transition-state theory on optB88-vdW//r²SCAN+rVV10 (no better than guessing on published processes) run on adsorbate-free W(110) against non-crystalline Si₃N₄ with 4.3 NH₂ and 4.3 NH per square nanometre, initial uptake of bis(tert-butylimido)bis(dimethylamido)molybdenum after the inhibitor bis(dimethylamino)dimethylsilane (100 Pa; a full layer wherever it stays), precursor at 10 Pa (remark: r2SCAN+rVV10 missed its lab check on sticking probabilities; first steps on ideal surfaces, not a film's selectivity; one patch of a glass that a learned potential made; the slab has a lower form; this approach missed its lab check on selectivity; uptake on W(110) is rough) finished: log10 of the W(110)/Si₃N₄ uptake rate ratio at 150 °C = -37.4, log10 of the W(110)/Si₃N₄ uptake rate ratio at 250 °C = -30.6, log10 of the W(110)/Si₃N₄ uptake rate ratio at 350 °C = -25.9